Calculated properties

| compound | space group | system | theory | remark | result |
|---|---|---|---|---|---|
| Al3In2As5 | R-3m | - | MACE-MPA-0 (machine-learned potential) | - | formation energy per atom -0.14 eV atom⁻¹ |
| NbAsP | C2/m | - | r2SCAN | - | bulk modulus B 145 GPa |
| BeSr2N2 | I4/mmm | - | PBE0-1/3 | - | theoretical band gap Eg 3.10 eV |
| TiZr2S2Se4 | P3m1 | - | r2SCAN+rVV10 | - | lowest zone-center optical phonon frequency (negative if imaginary) 22.79 cm-1 |
| Sn3Si2Ge2C3 | Cm | - | HSE06 | doubtful | mixing energy relative to Sn3Si4C3 and Sn3Ge4C3 in the Cm structure 17.76 meV/atom |
| AlGaMn4 | Cmmm | -2.4% (001) biaxial strain | r2SCAN | - | first-shell Ga bond distance (max.) 2.779 Å; lattice strain perpendicular to the (001) planes 1.558 % |
| InLiF4 | Cmmm | - | PBEsol | - | polycrystalline shear wave velocity 2.477 km/s; θD from elastic constants 358.1 K |
| hexagonal LiO | P63/mmc | - | LDA | - | low-frequency dielectric constant 8.4 |